Simulation summary

We ran PET-OMat-S (machine-learned potential) on CaSc2O4 (Pnma) (+1.8% shear strain between [100] and [010]) and found that its energy difference ΔE with respect to the unstrained lattice is 0.834 meV/atom and its shear stress is 1.231 GPa.